DFT results

anti-CdCl2-type Cs2O (R-3m), +2% biaxial strain in the (0001) plane by DFT-PBEsol -> lowest ω_opt(Γ) (< 0 if imaginary) 51.37 cm^-1, mean high-frequency relative permittivity 4.562, long-wavelength refractive index n∞ averaged over polarisation directions 2.136
LaY (P-6m2), at 4 GPa by PET-MAD-S 1.6 (machine-learned potential) -> lowest ω_opt(Γ) (< 0 if imaginary) 62.18 cm^-1
Ir1 La1 Si3 (I4mm), -0.75% isotropic strain within the (110) plane by DFT-PBEsol -> lowest ω_opt(Γ) (< 0 if imaginary) 115.0 cm^-1
C3 Ge1 Pb3 Sn1 (R3m) by PET-OMAD-S (machine-learned potential) -> lowest ω_opt(Γ) (< 0 if imaginary) 16.86 cm^-1
OsRuAs4 (P2/m), -1.5% uniaxial strain along [001] by PET-MAD-S 1.6 (machine-learned potential) -> lowest ω_opt(Γ) (< 0 if imaginary) 129.5 cm^-1
N4 Sn3 (P31c) by DFT-PBE -> lowest ω_opt(Γ) (< 0 if imaginary) 65.28 cm^-1
Cr1 Mn1 O6 Y2 (P6̄m2) by MACE-MPA-0 (machine-learned potential) -> lowest ω_opt(Γ) (< 0 if imaginary) 73.01 cm^-1
Cu1 Na2 Nb1 O4 (P6̄m2) by MACE-MPA-0 (machine-learned potential) -> lowest ω_opt(Γ) (< 0 if imaginary) -54.04 cm^-1
Mo1 N2 Ti1 (P6̄m2) by PET-OMAD-S (machine-learned potential) -> lowest ω_opt(Γ) (< 0 if imaginary) 177.4 cm^-1
Hf1 O3 Sr1 (P4/mbm), (110) biaxial strain, ε∥ = -4.5%, ε⊥ = 0 by DFT-PBEsol -> lowest ω_opt(Γ) (< 0 if imaginary) -105.9 cm^-1
β1-NiZn, -2.4% isotropic strain within the (001) plane by PET-OMAD-S (machine-learned potential) -> lowest ω_opt(Γ) (< 0 if imaginary) 210.7 cm^-1
Co2PtCu4 (R3m) by EAM (force field) -> lowest ω_opt(Γ) (< 0 if imaginary) 39.17 cm^-1
Ca2 O6 Ti1 Zr1 (I4/m) by SevenNet-l3i5 (machine-learned potential) -> lowest ω_opt(Γ) (< 0 if imaginary) -146.7 cm^-1
N3 P1 Y4 (Pm3̄m) by SevenNet-l3i5 (machine-learned potential) -> lowest ω_opt(Γ) (< 0 if imaginary) 12.85 cm^-1
Ca2 O6 Rh1 V1 (P4/mmm) by SevenNet-0 (machine-learned potential) -> lowest ω_opt(Γ) (< 0 if imaginary) -142.0 cm^-1
Hf1 O4 Si1 (Cmmm) by revPBE -> lowest ω_opt(Γ) (< 0 if imaginary) 140.5 cm^-1
Cu2SeTe (P-6m2), +1.6% uniaxial strain along [0001] by DFT-PBEsol -> lowest ω_opt(Γ) (< 0 if imaginary) 89.80 cm^-1
zinc-blende AlP (F-43m), -4.5% uniaxial strain along [110] by GFN1-xTB (tight binding) -> lowest ω_opt(Γ) (< 0 if imaginary) 371.8 cm^-1
Al1 Li1 Te2 (R3̄m) by DFT (LDA) -> lowest ω_opt(Γ) (< 0 if imaginary) 67.99 cm^-1
K1 Li1 S2 (P3m1) by DFT-PBEsol -> lowest ω_opt(Γ) (< 0 if imaginary) -109.3 cm^-1
Al2 Ir1 Pt1 (P4/mmm), +3% isotropic strain within the (001) plane by SevenNet-0 (machine-learned potential) -> lowest ω_opt(Γ) (< 0 if imaginary) -47.89 cm^-1
Sn2SSe (R-3m) by DFT (LDA) -> lowest ω_opt(Γ) (< 0 if imaginary) 51.62 cm^-1
wurtzite-derived ZnSiN₂, uniaxial [100] strain of -1.5% by DFT-PBEsol -> lowest ω_opt(Γ) (< 0 if imaginary) 141.8 cm^-1, mean high-frequency relative permittivity 5.158, long-wavelength refractive index n∞ averaged over polarisation directions 2.271; vs experiment: ZnSiN2 (Pna21): refractive index 2.179 (film, at 676.4 nm, in the basal plane, TE min guided mode, assumed to be n_x)
Hg2 S3 Se1 Zn2 (P3m1) by DFT (LDA) -> lowest ω_opt(Γ) (< 0 if imaginary) 19.92 cm^-1